With PBE0-D3(BJ) on r2SCAN+rVV10 geometries, we obtain for the reaction Si-O + HF → Si-F + H-O of one molecule with one Si-O bond in porous methylated silica glass (SiCOH) containing two CH3 groups per three Si (modeled by Si$_{27}$C$_{18}$O$_{45}$H$_{54}$) (minimum over the sampled bonds of this type) (remark: barely checked against measurements; the glass is a bond-switching model; probably about 0.2 eV too low, to judge by coupled cluster on molecules) an energy of the activated complex relative to the free gas and the bare glass of 0.80 eV.

Calculations on the reaction Zr-O + H2O → Zr-OH + H-O of one molecule with one Zr-O bond in amorphous-phase ZrO$_2$ (for one 1.96 Å Zr–O bond selected for low product energy, attacked Zr coordinated by 6 O, leaving O by 2 Zr, Zr–O–Zr angle 146°) with rev-vdW-DF2 on r2SCAN+rVV10 geometries (remark: barely checked against measurements; a learned potential made the glass; other bonds change too; probably about 0.2 eV too low, to judge by coupled cluster on molecules; the search is unsure in glasses with a metal; the attacked bond doesn't fully break) yield an energy of the activated complex relative to the free gas and the bare glass of -0.12 eV and an E$_{act}$ with respect to the molecule's most favorable state next to the bond of 0.55 eV.

Calculations on the reaction [C4H7O2]* + Hf(NMe2)4 → NMe2* + [C4H7O2]Hf(NMe2)3 (Hf(NMe2)4 = tetrakis(dimethylamido)hafnium) at a full inhibitor layer of butanoic acid (bound by nPrCOOH + NH2* → C4H7O2* + NH3; 4.3 per nm²), less one molecule per cell, on amorphous Si3N4 with 4.3 NH2 and 4.3 NH per nm² (1.16 nm² cell) with HSE06-D3(BJ)//r2SCAN+rVV10 (remark: not checked against measurements; a higher saddle may lie on the way; its edge-sharing tetrahedra may be unusually reactive; one patch of a glass that a learned potential made; the slab has a lower form) yield a transition-state level, with the zero of energy at the separated reactants of 2.37 eV and a reaction barrier from the adsorbed state of 3.11 eV.

Calculations on the reaction [C4H7O2]* + Mo(CO)6 → [C4H7O2]Mo(CO)5* + CO at a full inhibitor layer of butanoic acid (bound by nPrCOOH + OH* → C4H7O2* + H2O; 4.5 per nm²) on amorphous Al$_2$O$_3$ with 7.2 OH per 100 Å² of surface (1.11 nm² supercell) with optB88-vdW//r2SCAN+rVV10 (remark: not checked against measurements; one patch of a glass that a learned potential made; the slab has a lower form) yield a transition-state level, with the zero of energy at the separated reactants of 0.89 eV, a reaction barrier from the adsorbed state of 1.53 eV, a reaction energy before product desorption, relative to the separated reactants of 0.65 eV and an energy of the separated products relative to the separated reactants of 0.76 eV.